Computed values

Formula  Case  Functional  Remark  Silicon-hydrogen bond length, charge state 0 [Å]  Harmonic Si–H stretching wavenumber in charge state 0 [cm^-1]  Anharmonic ν(Si-H), q = 0 [cm^-1]  Harmonic Si–D stretching frequency, charge state 0 [cm^-1]  Si-D stretch frequency including anharmonicity, defect charge 0 [cm^-1]
N on Si's site with added H near the interface of nitrided SiO2 on Si(001)  4.2 Å into the Si from interface 1  r²SCAN  one site in one model; this method missed its lab check  1.478  2250  2175  1619  1580